Calculated properties

Crystal	System	Method	Remark	O 1s core-level binding energy shift relative to the O average in the defect-free film [eV]
amorphous InGaZnO4 of low density (5.53 g/cm³)	O atom (neighbours Ga at 1.85 Å (which has 4 O), Ga at 1.88 Å (4 O), In at 2.11 Å (5 O); 2.6 Å from the defect) at an O vacancy holding one H (charge -1; as H on metal; the missing O was bonded to 2 In and 1 Ga; nearest metals Ga at 2.0 Å, In at 2.6 Å, In at 2.9 Å, Ga at 2.9 Å and Zn at 3.3 Å)	r²SCAN ΔSCF	not checked against measurements; a learned potential made the glass; metals trap two of the electrons, and in HSE06 such forms are almost never as stable as charge +1; without the cell's charged background, about 0.2 eV higher per unit of positive charge	0.23